Simulation summary

Q: What does LDA give for the (001) surface plane of alpha-cristobalite SiO2 (5.1 Å thick film)?
A: The ionization potential is 7.92 eV.
In experiments on SiO2 (amorphous), the ionisation energy is 9.4 eV.

Q: What does PBEsol give for the (10-10) surface of wurtzite CuCl (P63mc) (6.6 Å film)?
A: The ionization potential is 5.23 eV.

Task: estimate the PET-OMAD-S (machine-learned potential) result for Hg3ZnSeSTe2 (Cm).
Answer: energy of formation -0.23 eV per atom

Q: What does r2SCAN give for a film with its surfaces parallel to the (101) planes of NiFe (t_film ≈ 10 Å, surface ∥ parent {111}_cubic)?
A: The density of states within about 0.2 eV of the Fermi level is 0.681 states/eV per atom, the spin polarisation near the Fermi level is -59.55 % and the largest spin moment on one atom is 3.068 μB.

Q: What does LAK give for the point defect Va_V× in C15 TaV2 (periodic cell with 24 atoms) (remark: doubtful: the average over energy may be far from the value at the Fermi level itself, and can even change the other way)?
A: The density of states within about 0.4 eV of the Fermi level is 0.962 states/eV per atom.

Q: What does PBEsol give for the (010) surface plane of ordered MgSe0.75Te0.25 (Cm) (10.8 Å thick film)?
A: The electron affinity is 3.50 eV.

Q: What does PBE give for NaAgSc2Se4 (P4/mmm)?
A: The volume is 21.7 Å³ per atom.

Task: estimate the HSE06@PBE result for InGaAl2P4 (Cm).
Answer: calculated band gap 2.26 eV